chromium vanadate-III
functional: HSE06 hybrid DFT
enthalpy of formation: -2.39 eV atom⁻¹

CaGe3 in I4/mmm
functional: r2SCAN+rVV10
enthalpy of formation: -0.29 eV atom⁻¹

Li4OCl2 in I4/mmm
functional: r2SCAN meta-GGA
enthalpy of formation: -2.02 eV atom⁻¹

BiZn4Cr3(P2O7)4 in P1
functional: r2SCAN+U
enthalpy of formation: -2.23 eV atom⁻¹

Tl2MgSe2 in R-3m
functional: r2SCAN+rVV10
enthalpy of formation: -0.81 eV atom⁻¹

Pr15TmI16O80 in C2
functional: r2SCAN meta-GGA
enthalpy of formation: -1.56 eV atom⁻¹

Zn2Si2AsP3 in C2
functional: r2SCAN+rVV10
enthalpy of formation: -0.36 eV atom⁻¹

CuGe64Cl in R3m, no spin
functional: r2SCAN meta-GGA
enthalpy of formation: 0.06 eV atom⁻¹

Y3C in P-3m1
functional: vdW-DF3-opt2
enthalpy of formation: -0.24 eV atom⁻¹

Ba24Sr11LuO36 in Pmmm, non-spin-polarized
functional: r2SCAN0
enthalpy of formation: -2.80 eV atom⁻¹

La2ScSi2 in P4/mbm
functional: r2SCAN meta-GGA
enthalpy of formation: -0.75 eV atom⁻¹

RbNaO in P4/nmm
functional: r2SCAN meta-GGA
enthalpy of formation: -1.21 eV atom⁻¹

Nd6OsTe2 in P-62m
functional: r2SCAN meta-GGA
enthalpy of formation: -0.80 eV atom⁻¹

Ag16Mg7CdO32 in I-4, non-spin-polarized
functional: r2SCAN meta-GGA
enthalpy of formation: -0.81 eV atom⁻¹

FeCuSb in P4/nmm
functional: r2SCAN meta-GGA
enthalpy of formation: 0.04 eV atom⁻¹

Sn11ReO24 in Pmmm
functional: HSEsol
enthalpy of formation: -1.75 eV atom⁻¹

SrAu2SiSe4 in I222
functional: r2SCAN+rVV10
enthalpy of formation: -0.78 eV atom⁻¹

Sr3Hf2O7 in Ccce
functional: r2SCAN meta-GGA
enthalpy of formation: -3.53 eV atom⁻¹

AgHgS in C2/m
functional: r2SCAN+rVV10
enthalpy of formation: -0.14 eV atom⁻¹

Ag8Hg16In7MoSe32 in P1
functional: r2SCAN+rVV10
enthalpy of formation: -0.31 eV atom⁻¹

WMo in Cmmm
functional: GGA-PBEsol
enthalpy of formation: 0.00 eV atom⁻¹

HfPd6Sn in P4/mmm
functional: r2SCAN meta-GGA
enthalpy of formation: -0.70 eV atom⁻¹

InAsSe3 in R3m
functional: HSE06+D3
enthalpy of formation: -0.36 eV atom⁻¹

Ca6VO8 in Fm-3m
functional: r2SCAN meta-GGA
enthalpy of formation: -3.12 eV atom⁻¹